First-principles data

kravtsovite (PdAg2S), compare: mixture by BEEF-vdW => formation energy in BEEF-vdW -0.133 eV per atom, spread of the formation energy over BEEF-vdW's ensemble 0.068 eV per atom, spread of the energy above the mixture of its competing phases 60 meV per atom, share of the ensemble in which it lies below the mixture of its competing phases 28 %
ZnBeSi2N4 [I-4], compare: mixture by BEEF-vdW => formation energy in BEEF-vdW -0.896 eV per atom, spread of the formation energy over BEEF-vdW's ensemble 0.174 eV per atom, spread of the energy above the mixture of its competing phases 15 meV per atom, share of the ensemble in which it lies below the mixture of its competing phases 0.00 %